Calculated properties

When the gas-phase abstraction Ru(MeCp)2 + OH → Ru(cyclo[C(CH2)CHCHCHCH])(MeCp) + H2O is calculated with ωB97X-D3(BJ), the activation entropy at 298 K and 1 bar relative to the separated reactants on the doublet surface is -139.2 J/(mol K) and the zero-point energy of the doublet transition state relative to the separated reactants is -3.1 kJ mol⁻¹. When the band of the Si-O stretch of OH bonded to Si (mixed with the motion of the slab's own bonds; the higher in wavenumber of 2 such; 4 modes per cell) at the reacting site before the step O-H* + O-MoOCl3* → (O)2MoOCl2* + HCl (earlier: MoOCl4 binds at O-H and loses Cl as HCl) on amorphous SiO₂ surface with 4.1 OH groups per nm² (in-plane cell area of 1.5 nm²) is calculated with r2SCAN+rVV10 (remark: such values missed their lab check in r2SCAN+rVV10; one small patch, and a learned potential made the glass), the intensity-weighted ⟨ν̃_harm⟩ is 1022 1/cm and the ν̃_harm with H replaced by ²H is 1003 1/cm. When H₃PO₄ + Sn(OH)₃(OSiF₃) → SiF₃(OP(O)(OH)₂) + Sn(OH)₄ in water (pure water as a continuum only, non-dissociated solutes at 1 mol/L) is calculated with r2SCAN-D4/SMD//B3LYP-D4 (remark: checked against only a few measurements), the ΔG of reaction (25 °C) is 23.7 kJ mol⁻¹. When substitutional Sc on the Si site at the C core of the basal 90° Shockley partial dislocation in hexagonal silicon carbide (SiC) (P6₃mc) (4H polytype, Burgers vector 1/3⟨1-100⟩, line along ⟨11-20⟩, glide plane (0001), core structure: glide set, with the single-period reconstruction, one defect per 12.3 Å of line) is calculated with r²SCAN, the distance between Sc and its closest neighboring atom at the core, charge -1 is 2.05 angstrom, the Löwdin charge on Sc at the dislocation core in charge state -1 is 1.01 e, the distance from the dislocation core center to the most stable site, q = -1 is 1.7 angstrom and the excess Voronoi cell volume in the defect-free core at its preferred segregation site (charge state -1) is 2.1 %. We ran r²SCAN on the recoil ejection of H from the surface of Ge(110), with one H on each top Ge atom (kick along the outward normal to the H atom, which has 1 H-Ge bond to the surface and is outermost, 1.36 nm² cell at 0 K) (remark: this method missed its lab check on differences between elements' cohesive energies) and found that its E_removal (neutral H to infinite separation, unrelaxed) is 3.15 eV. We ran B3LYP-D4/C-PCM on the fifth transition state in the aqueous cleavage of the Si-N bond of SiF3-NHSiH3 (a cluster model of silicon nitride) by HF2⁻ (6 further explicit waters, etchant at 1 mol/L, associative path; at this point: Si-N breaks and H transfer) and found that its Si–N(leaving group) distance is 2.955 angstrom and its imaginary-mode frequency ν_i (magnitude) is 83 1/cm. When the reaction N-H* + SnCl4 → N-SnCl3* + HCl (first ligand exchange) on β-Si₃N₄(0001) surface with 6.0 NH₂/nm² and 6.0 NH/nm² (in-plane supercell area of 1.50 nm²) is calculated with transition-state theory on HSE06-D3(BJ)//r2SCAN+rVV10 with a ωB97M-V cluster correction (remark: r2SCAN+rVV10 missed its lab check on barriers), the base-10 logarithm of the forward reaction rate (s⁻¹ per vacant site) for the gaseous reactant at 1 Torr and 100 °C is -1.0, the base-10 logarithm of the forward reaction rate (s⁻¹ per vacant site) for the gaseous reactant at 1 Torr and 200 °C is -0.8, the base-10 logarithm of the forward reaction rate (s⁻¹ per vacant site) for the gaseous reactant at 1 Torr and 300 °C is -0.6 and the base-10 logarithm of the forward reaction rate (s⁻¹ per vacant site) for the gaseous reactant at 1 Torr and 400 °C is -0.5. We ran rev-vdW-DF2 on WF adsorbed on Si-terminated tetragonal WSi2(112) precovered with 9.6 F per nm² (1.24 nm² cell) (remark: this method missed its lab check on clean surfaces; the surface itself rearranges; may include a further rebuilding of the surface) and found that its formation energy (reference species: W(s), HF(g), H₂(g)) is 0.19 eV and its weakening of adsorption relative to the clean surface (positive if weaker) is 0.99 eV. We ran binary-encounter-Bethe (BEB) theory on G0W0 levels//ωB97X-D3(BJ) on gaseous CH3CF3 (name: 1,1,1-trifluoroethane) (remark: not checked against measurements) and found that its electron collisional ionisation rate coefficient in a Maxwellian plasma with kT_e = 2 eV is 1.9e-17 m³/s, its electron collisional ionisation rate coefficient in a Maxwellian plasma with kT_e = 3 eV is 3.4e-16 m³/s, its electron collisional ionisation rate coefficient in a Maxwellian plasma with kT_e = 5 eV is 4e-15 m³/s and its electron collisional ionisation rate coefficient in a Maxwellian plasma with kT_e = 10 eV is 3.2e-14 m³/s. When Pt(PF₃) adsorbed on the Pt (111) facet is calculated with rev-vdW-DF2, the minimum Pt-Pt bond length between adsorbate and surface is 2.59 angstrom, the internal Pt-P bond length of the adsorbate is 2.15 angstrom and the internal F-P bond length of the adsorbate is 1.57 angstrom. When Rh(cyclo[CCHCHCHCH])(C₂H₄)₂ on Rh(100) is calculated with rev-vdW-DF2 (remark: this method missed its lab check; an adsorbate's ring lies on the surface, and has nearly left its metal), the formation energy (reference species: Rh(s), CH₄(g), H₂(g)) is 6.88 eV. We ran r2SCAN+rVV10 on a shorted FeCAP made of (111)-oriented Pca21 ZrO₂ and Ru(0001) electrodes (6 cation planes thick, hcp Ru strained to fit the film, abrupt single-domain model, polarization counted from cubic fluorite, with 1/2 F added for each outermost cation at its top interface) (remark: not checked against measurements) and found that its E_up − E_down per unit area is -0.36 J/m^2 and its bias V_TE on the top electrode for degenerate ±P states (linear approximation) is 0.48 V. We ran RPBE on substitutional S–V_Ir pair diffusion along the Σ3 (112)[1-10] symmetric tilt grain boundary in CsCl-type IrAl (remark: not checked against measurements; a lower path may exist) and found that its migration barrier along [1-10] is 3.50 eV. We ran r2SCAN+rVV10 on rev-vdW-DF2 geometries on an ordered monolayer of the carboxylic acid C3H6O2 (R-COOH → RCOO* + H*, R = ethyl, H* on a surface anion) on bare rutile TiO2(110) (remark: not checked against measurements; sensitive to the slab's thickness; a small difference, which magnifies errors; at one density or more, not every molecule is bonded to the surface; at one density or more, protons moved, so the layer isn't quite the equation's product) and found that its reaction energy per additional molecule as coverage goes from 3.49 to 5.23 nm⁻² (negative if favourable) is -0.9 eV. We ran PBEsol on NbC (Fm-3m) (in tension along [100], other stresses relaxed) (remark: not checked against measurements; in r2SCAN an instability sets in before the peak) and found that its nominal tensile strain at the stress maximum is 15 %. When the reaction AsH2C(CH3)3(g) + CH3* → AsHC(CH3)3* + CH4(g) (exchange with a surface group; the molecule's H atom bonds to the surface group's C atom, and the rest of the molecule stays on the surface) at a surface Al atom on otherwise clean AlAs(110) (a neighbouring As bears H, 1.36 nm² cell) is calculated with r2SCAN+rVV10, the ΔZPE‡ (transition state minus adsorbed state) is -0.07 eV, the zero-point energy correction to the transition-state energy relative to the separated reactants is -0.05 eV, the ΔE_ZPE of adsorption, prior to reaction is 0.02 eV and the change in the reaction energy on including ZPE, for separated reactants going to separated products is 0.04 eV.